Computed values

amorphous InGaZnO4 with 6.9 OH per nm², reaction O-H* + Hf(MeCp)2Me(OMe) → O-Hf(MeCp)2Me* + MeOH (Hf(MeCp)2Me(OMe) = methoxo(methyl)bis(methylcyclopentadienyl)hafnium), 1.16 nm² cell by r2SCAN+rVV10 (remark: one patch of a glass that a learned potential made; the slab has a lower form) → length of the new Hf-O bond in the product 1.93 Å